Simulation summary

Q: What does HSE give for orthorhombic YbFeO3?
A: The HSE06-calculated average altermagnetic (AM) splitting of opposite-spin bands is 0.025 eV.

Task: estimate the r²SCAN result for the (104) surface of Pt8CrO4(SO4)7 in P-4 (non-spin-polarized) (remark: may be polar).
Answer: γ_surf 0.72 J/m2

Q: What does r2SCAN+U give for CuCrTiO4 in C2/m?
A: The maximum on-site magnetic moment is 2.44 μB, the magnetisation μ_0M is 0.00 T and the min(E_non-FM) − E_FM is -13 meV per magnetic atom.

Q: What does B3LYP give for Ca3TbAlTi3O12 in Ia-3?
A: The calculated density is 4.10 g/cm^3 and the E_compound − E_competing phases is 45 meV atom⁻¹.

Task: estimate the r2SCAN+U result for Y2Mo2O7 in I41/a.
Answer: energy gain ΔE of the spin-spiral (SS) state vs. the lowest collinear state 0.0 meV per magnetic atom, relative reduction in the energy cost of a spin twist due to competing magnetic couplings 10 %, deviation from collinearity of the nearest mutually rotated spins in the spin spiral 0.00 degrees and turn angle per unit length of the magnetic spiral 0 ° per nm

Task: estimate the r²SCAN result for TaFeAl2 in C2/m.
Answer: maximum on-site magnetic moment 2.15 μB, magnetisation μ_0M 0.00 T, absolute spin polarisation at the Fermi level 0.00 % and min(E_non-FM) − E_FM -27.2 meV per magnetic atom

Q: What does r2SCAN+rVV10 give for MgMnFeS3 in P3m1?
A: The maximum on-site magnetic moment is 4.29 μB and the magnetisation μ_0M is 0.00 T.

Task: estimate the r²SCAN result for Ni4PdPt in P4/mmm.
Answer: min(E_non-FM) − E_FM 10 meV per magnetic atom

Task: estimate the r²SCAN result for CoPb in P4/nmm.
Answer: atomic volume 20.8 Å³/atom

Task: estimate the r2SCANh result for Cr2TcO6 in P-31m (remark: the magnetic order is undecided).
Answer: magnetization M 0.11 μ_B/atom

Task: estimate the r2SCAN+U result for NaFe4In2SbO12 in Pmma.
Answer: heat of formation -1.76 eV atom⁻¹

Task: estimate the r2SCAN+DMFT at 600 K with a fixed double counting result for Nb2Mn3Zn in P63/mmc (double counting: fixed, bands: r2scan, kelvin: 600).
Answer: magnetic-ion contribution to the states at the poorer edge of the DMFT gap (0 if there is no gap or a wide band sets it) 0.00 %

Task: estimate the HSE result for PdGeTeO6 in P312.
Answer: calculated smallest direct band-gap energy E_g,dir 3.45 eV

Q: What does GGA-PBEsol give for WAsBr in Pnma?
A: The magnetization M is 0.00 μ_B/atom.

Task: estimate the GGA-PBEsol result for K2Cu4Co2S5 in I4/mmm (remark: the magnetic order is undecided).
Answer: maximum on-site magnetic moment 0.67 μB, magnetisation μ_0M 0.08 T, absolute spin polarisation at the Fermi level 23 % and min(E_non-FM) − E_FM 0.0 meV per magnetic atom

Q: What does r²SCAN give for TlOsO3 in P1?
A: The heat of formation is -1.07 eV atom⁻¹.

Task: estimate the r²SCAN result for NaMgScTe3 in R3m.
Answer: incompressibility 35 GPa

Task: estimate the r2SCAN+rVV10 result for BiGaO2 in P1.
Answer: calculated density 8.34 g/cm^3, E_compound − E_competing phases 72 meV atom⁻¹, atomization energy per atom 4.38 eV atom⁻¹ and Fermi-level density of states 0.07 per eV per atom

Q: What does r²SCAN give for Ta11Au2C9 in R3m?
A: The heat of formation is -0.64 eV atom⁻¹.

Q: What does r2SCAN+rVV10 give for PtTi2Te4 in R-3m?
A: The heat of formation is -0.59 eV atom⁻¹.

Task: estimate the r²SCAN result for Sr4Ru2TeO12 in C2/m (remark: with a gain too small to trust).
Answer: turn angle per unit length of the magnetic spiral 184 ° per nm, spin-spiral period 20 Å and deviation from collinearity of the nearest mutually rotated spins in the spin spiral 23 degrees

Q: What does r²SCAN give for PmUSn3 in C2/m?
A: The heat of formation is -0.47 eV atom⁻¹.

Q: What does r2SCAN+rVV10 give for Fe2RuPdP4 in P63/mmc?
A: The maximum on-site magnetic moment is 1.41 μB, the magnetisation μ_0M is 0.00 T, the absolute spin polarisation at the Fermi level is 0.00 % and the min(E_non-FM) − E_FM is -34 meV per magnetic atom.

Q: What does r2SCAN+rVV10 give for Si2Sb2Te in Cmc21?
A: The atomic volume is 29.4 Å³/atom.